an optimally tuned hybrid (PBE-based, with a spin-orbit correction) predicts that OsSbS in Fdd2, orthorhombic has an excess of the minimum direct energy gap over Eg as predicted by the optimally tuned hybrid of 0.21 eV. an optimally tuned hybrid (PBE-based, with a spin-orbit correction) gives zinc-blende ZnTe an excess of the minimum direct energy gap over Eg as predicted by the optimally tuned hybrid of 0.00 eV. an optimally tuned hybrid (PBE-based, with a spin-orbit correction) predicts that CBTS in P3_121, trigonal has an excess of the minimum direct energy gap over Eg as predicted by the optimally tuned hybrid of 0.01 eV. an optimally tuned hybrid (PBE-based, with a spin-orbit correction) predicts that AgBe2AlTe4 in Pmn2_1, orthorhombic has an excess of the minimum direct energy gap over Eg as predicted by the optimally tuned hybrid of 0.40 eV.